K2AtCl in R-3m; r2SCAN+SOC; valence-band spin-splitting energy: 0.00 meV; valence-band linear Rashba/Dresselhaus spin-splitting coefficient: 0.00 eV Å; spin-orbit-induced spin splitting in the conduction band: 0.00 meV; conduction-band spin-splitting constant α: 0.00 eV Å
elpasolite Cs2NaSbCl6; r2SCAN+SOC; valence-band spin-splitting energy: 0.00 meV; valence-band linear Rashba/Dresselhaus spin-splitting coefficient: 0.00 eV Å; spin-orbit-induced spin splitting in the conduction band: 0.00 meV; conduction-band spin-splitting constant α: 0.00 eV Å
Na3PdRh3O8 in R-3m; r2SCAN+SOC; valence-band spin-splitting energy: 0.00 meV; valence-band linear Rashba/Dresselhaus spin-splitting coefficient: 0.00 eV Å; spin-orbit-induced spin splitting in the conduction band: 0.00 meV; conduction-band spin-splitting constant α: 0.00 eV Å
C8H24N2O4S in P42/nmc; r2SCAN+SOC; valence-band spin-splitting energy: 0.00 meV; valence-band linear Rashba/Dresselhaus spin-splitting coefficient: 0.00 eV Å; spin-orbit-induced spin splitting in the conduction band: 0.00 meV; conduction-band spin-splitting constant α: 0.00 eV Å
Pb(SCN)2 in C2/c; r2SCAN+SOC; valence-band spin-splitting energy: 0.00 meV; valence-band linear Rashba/Dresselhaus spin-splitting coefficient: 0.00 eV Å; spin-orbit-induced spin splitting in the conduction band: 0.00 meV; conduction-band spin-splitting constant α: 0.00 eV Å
Cs2I3O8(IO3) in P63; r2SCAN+SOC; valence-band spin-splitting energy: 0.00 meV; spin-orbit-induced spin splitting in the conduction band: 68 meV; conduction-band spin-splitting constant α: 0.27 eV Å
Zn2PdO4 in Imma; r2SCAN+SOC; valence-band spin-splitting energy: 0.00 meV; valence-band linear Rashba/Dresselhaus spin-splitting coefficient: 0.00 eV Å; spin-orbit-induced spin splitting in the conduction band: 0.00 meV; conduction-band spin-splitting constant α: 0.00 eV Å
Na2Se2 in P63/mmc; r2SCAN+SOC; valence-band spin-splitting energy: 0.00 meV; valence-band linear Rashba/Dresselhaus spin-splitting coefficient: 0.00 eV Å; spin-orbit-induced spin splitting in the conduction band: 0.00 meV; conduction-band spin-splitting constant α: 0.00 eV Å
Ba2PoI2 in P-3m1; r2SCAN+SOC; valence-band spin-splitting energy: 0.00 meV; valence-band linear Rashba/Dresselhaus spin-splitting coefficient: 0.00 eV Å; spin-orbit-induced spin splitting in the conduction band: 0.00 meV; conduction-band spin-splitting constant α: 0.00 eV Å
K6Pd3Br4Cl8 in Amm2; r2SCAN+SOC; valence-band spin-splitting energy: 0.00 meV; spin-orbit-induced spin splitting in the conduction band: 0.00 meV
C14H13ClO4 in P-1; r2SCAN+SOC; valence-band spin-splitting energy: 0.00 meV; valence-band linear Rashba/Dresselhaus spin-splitting coefficient: 0.00 eV Å; spin-orbit-induced spin splitting in the conduction band: 0.00 meV; conduction-band spin-splitting constant α: 0.00 eV Å
SrCaAsCl in R3m; r2SCAN+SOC; valence-band spin-splitting energy: 0.00 meV; spin-orbit-induced spin splitting in the conduction band: 0.00 meV
Y6RuI10 in P-1; r2SCAN+SOC; valence-band spin-splitting energy: 0.00 meV; valence-band linear Rashba/Dresselhaus spin-splitting coefficient: 0.00 eV Å; spin-orbit-induced spin splitting in the conduction band: 0.00 meV; conduction-band spin-splitting constant α: 0.00 eV Å
BaLa7Mg5Nb3O24 in Cm; r2SCAN+SOC; valence-band spin-splitting energy: 0.00 meV; spin-orbit-induced spin splitting in the conduction band: 0.00 meV
C15H15F3N2O2S in P-1; r2SCAN+SOC; valence-band spin-splitting energy: 0.00 meV; valence-band linear Rashba/Dresselhaus spin-splitting coefficient: 0.00 eV Å; spin-orbit-induced spin splitting in the conduction band: 0.00 meV; conduction-band spin-splitting constant α: 0.00 eV Å
La2H2TeS in P-3m1; r2SCAN+SOC; valence-band spin-splitting energy: 0.00 meV; valence-band linear Rashba/Dresselhaus spin-splitting coefficient: 0.00 eV Å; spin-orbit-induced spin splitting in the conduction band: 0.00 meV; conduction-band spin-splitting constant α: 0.00 eV Å
C4H3FN2O2 in P21/c; r2SCAN+SOC; valence-band spin-splitting energy: 0.00 meV; valence-band linear Rashba/Dresselhaus spin-splitting coefficient: 0.00 eV Å; spin-orbit-induced spin splitting in the conduction band: 0.00 meV; conduction-band spin-splitting constant α: 0.00 eV Å
Cd2ZnSnF8 in Cmmm; r2SCAN+SOC; valence-band spin-splitting energy: 0.00 meV; valence-band linear Rashba/Dresselhaus spin-splitting coefficient: 0.00 eV Å; spin-orbit-induced spin splitting in the conduction band: 0.00 meV; conduction-band spin-splitting constant α: 0.00 eV Å
C11H18O4 in P-1; r2SCAN+SOC; valence-band spin-splitting energy: 0.00 meV; valence-band linear Rashba/Dresselhaus spin-splitting coefficient: 0.00 eV Å; spin-orbit-induced spin splitting in the conduction band: 0.00 meV; conduction-band spin-splitting constant α: 0.00 eV Å
CsRb4KSb2 in P-6m2; r2SCAN+SOC; valence-band spin-splitting energy: 110 meV; spin-orbit-induced spin splitting in the conduction band: 0.00 meV
La(CO3)F in P-62m; r2SCAN+SOC; valence-band spin-splitting energy: 0.00 meV; spin-orbit-induced spin splitting in the conduction band: 0.00 meV
Rb2LiInAs2 in Ibam; r2SCAN+SOC; valence-band spin-splitting energy: 0.00 meV; valence-band linear Rashba/Dresselhaus spin-splitting coefficient: 0.00 eV Å; spin-orbit-induced spin splitting in the conduction band: 0.00 meV; conduction-band spin-splitting constant α: 0.00 eV Å
C11H10Cl2N2 in Cc; r2SCAN+SOC; valence-band spin-splitting energy: 0.00 meV; spin-orbit-induced spin splitting in the conduction band: 0.00 meV
TlCdIBr2 in P21/m; r2SCAN+SOC; valence-band spin-splitting energy: 0.00 meV; valence-band linear Rashba/Dresselhaus spin-splitting coefficient: 0.00 eV Å; spin-orbit-induced spin splitting in the conduction band: 0.00 meV; conduction-band spin-splitting constant α: 0.00 eV Å